Computed values

formula & symmetry & functional & D(E$_F$) [per eV per atom] \\
\hline
Hf$_4$NiZn$_3$ & P4/mmm, tetragonal & r2SCAN meta-GGA & 0.50 \\
Ba$_2$GaSnS$_5$ & Cmc2$_1$, orthorhombic & r2SCAN+rVV10 & 0.32 \\
Sr3ZnSn2 & Pnma & r2SCAN meta-GGA & 0.37 \\
La$_2$TaIr$_3$Si$_4$ & P$\bar{4}$m2, tetragonal & r2SCAN meta-GGA & 0.64 \\
ScHfFe2 & P4/mmm & r2SCAN meta-GGA & 0.76 \\
KAg$_2$MoBr$_8$ & P$\bar{1}$, triclinic & r2SCAN+U+rVV10 & 0.43 \\
TiNb$_2$Ir$_9$ & P4/mmm, tetragonal & r2SCAN meta-GGA & 0.42 \\
Mn$_2$Rh$_5$AlB$_2$ & P4/mbm, tetragonal & r2SCAN meta-GGA & 0.28 \\
Y$_8$RhCu$_2$ & C2/m, monoclinic & r2SCAN meta-GGA & 0.69 \\
SrRh$_2$B$_2$N & I4/mmm, tetragonal & r2SCAN meta-GGA & 0.24 \\
RhPtSb$_2$ & P$\bar{3}$m1, trigonal & r2SCAN meta-GGA & 0.45 \\
L10 MnGa & P4/mmm & r2SCAN meta-GGA & 0.33 \\